LDA predicts that a BaSr2Ag6(10-10) slab (P6/mmm) (thickness t = 21.4 Å) has a DOS within ~0.2 eV of EF of 0.364 states/eV per atom.
r2SCAN predicts that the neutral carbon interstitial in Ag5Pb2O6 (P-31m) (26-atom cell, chemical potentials of the pure elements) (remark: doubtful) has a defect formation energy of 0.94 eV.
r2SCAN+rVV10 gives Ti2Pt (I4/mmm) a DOS within ~0.4 eV of EF of 0.635 states/eV per atom.
r2SCAN+rVV10 gives a L21 MnRh2Al(110) slab (thickness t = 4.2 Å) a DOS within ~0.2 eV of EF of 0.690 states/eV per atom and a largest single-site spin moment (m_max) of 4.142 Bohr magnetons.
r2SCAN gives a Pt3Zn2(10-11) slab (R-3m) (thickness t = 7.3 Å) a γ_surf of 1.75 J/m².
HISS gives a slab cut parallel to the (11-20) plane of RhCo3Pt (about 8 Å thick, with iridium in place of the outermost rhodium) (remark: doubtful) a work function Φ of 4.44 eV.
optB88-vdW gives an iridium substitutional on vanadium in CV2 (P-3m1) (on 1 of 18 sublattice sites) (remark: doubtful: it includes the strain energy of another functional's geometry) a ΔE_sub of 0.78 eV.
LDA predicts that a tin substitutional on gallium in BaSrPd2Ga2 (P-3m1) (on 1 of 8 sublattice sites) has a DOS within ~0.4 eV of EF of 0.720 states/eV per atom.
EV93 gives a V4AuAlC2(11-20) slab (P-6m2) (thickness t = 5.8 Å) a DOS within ~0.2 eV of EF of 0.767 states/eV per atom.
optPBE-vdW gives a neutral cobalt vacancy (next to 4 Al and 4 Ga) in Co4GaAl3 (Pmmm) (simulation box of 32 atoms) a DOS within ~0.4 eV of EF of 0.481 states/eV per atom.
HSE06 predicts that a Zr2Ag3(110) slab (I4/mmm) (thickness t = 4.7 Å) has a DOS within ~0.2 eV of EF of 0.599 states/eV per atom.
r2SCAN+SOC predicts that TaIrSi (F-43m) has a theoretical largest spacing between adjacent energy levels near the Fermi level of 0.951 eV and a theoretical E_LUMO − E_HOMO of 0.951 eV.
r2SCAN+rVV10 predicts that NaMgCuF6 (P312) has a ΔHf of -2.74 eV per atom.
vdW-DF gives a neutral zirconium vacancy (site 2 of 2) in Zr2TiGeO8 (Cmm2) (simulation box of 24 atoms) (remark: doubtful) a theoretical largest spacing between adjacent energy levels near the Fermi level of 1.819 eV.
BLYP gives a neutral native tin interstitial in Sn3Ge3Si10 (Cm) (32-atom cell, chemical potentials of the pure elements) (remark: doubtful: it includes the strain energy of another functional's geometry) a defect formation energy of 4.31 eV.
PBEsol gives the neutral copper interstitial in tetragonal CsAgCl2 (32-atom cell, chemical potentials of the pure elements) a defect formation energy of 2.84 eV.